DFT results

[Ge(C<sub>6</sub>H<sub>5</sub>O)(OH)<sub>5</sub>]²⁻ in aqueous solution, octahedral, singlet, ligand bound by 1 phenolic O; ligand, in any protonation state: phenolate by ωB97M-V/SMD//B3LYP-D4 with no outer waters -> intrinsic atomic orbital partial charge on germanium 1.63 e, intrinsic atomic orbital charge on the phenolate ligand -0.67 e, average IAO charge per hydroxide ligand -0.59 e, maximum hydrogen IAO charge 0.372 e